## SnO₂ (tetragonal, P42/mnm) with 4.17% Hf occupancy of the Sn site (1.1×10²¹ cm⁻³), neutral dopants on a regular lattice, r2SCAN cell of the dopant-free crystal, SOC off
TASK on r2SCAN geometries results
remark: not checked against measurements
calculated band gap of the undoped host: 2.653 eV
calculated gap between the doped cell's filled and empty bands (at the sampled k-points): 2.814 eV

## CH₂CCHC adsorbed on the (010) surface of NiSi with mixed Ni/Si termination (lattice parameters b < a < c)
RPBE//rev-vdW-DF2 results
remark: the same calculation in rev-vdW-DF2 missed its lab check
formation energy (against CH4(g) and H2(g)): 5.54 eV